First-principles data

the third transition state in the aqueous cleavage of the Si-O bond of Si(OH)3-OAs(OH)2 (a cluster model of arsenic-doped oxide) by HF2⁻, 3 further explicit waters, etchant at 1 mol/L, associative path; at this point: Si-O breaks by B3LYP-D4/C-PCM => Si(central)–O(leaving) bond length 2.248 Å, magnitude of the imaginary vibrational frequency 134 cm^-1
layered hexagonal (held flat) AlN with Mg on 16.7% of the cation sites and Ta on 8.33% of the cation sites, clamped to the wurtzite phase's (0001) plane at -2% biaxial strain, one quasi-random Al36Mg8Ta4N48 cell by r2SCAN+rVV10 (remark: not checked against measurements) => a lattice parameter 3.116 Å, c-axis lattice parameter 4.550 Å